Simulation summary

crystal  space group  case  experimental value  functional  remark  result
aluminium nitride  F-43m  -  band gap 5.34 eV (zinc blende, indirect)  r2SCAN meta-GGA  -  calculated band gap 3.9 eV
Li₄AsP₃Se₈  Cm  -  -  DFT (PBEsol)  -  volume 20 Å^3/atom
RhCo  R-3m  -  -  DFT (PBEsol)  -  D(E) averaged from about 0.2 eV below to about 0.2 eV above EF 1.516 states/eV per atom; average electron speed at the Fermi level 3.566 10⁵ m/s; spin polarisation in the vicinity of the Fermi level -16.05 %; maximum atom-resolved spin moment 1.733 μB
FeNiAs₄  R-3m  (11-20) surface plane, film thickness 4.1 Å  -  RPBE  doubtful  electron work function 4.6 eV
cementite (triiron carbide)  -  (100) surface plane, film thickness 7.5 Å  -  DFT (PBE)  -  surface energy 3.0 J m⁻²
Heusler ZrCo₂Sn  -  -  saturation moment per atom 0.378 μB (L2_1)  r²SCAN+rVV10  -  net magnetic moment μ 0.5 μB per atom
CsCl-type HfOs  -  (110) surface plane, film thickness 4.6 Å  -  DFT (PBE)  doubtful: it includes the strain energy of another functional's geometry  surface energy 2.3 J m⁻²
Ta₂NbGe₆  C222  -  -  DFT (PBEsol)  -  D(E) averaged from about 0.4 eV below to about 0.4 eV above EF 0.342 states/eV per atom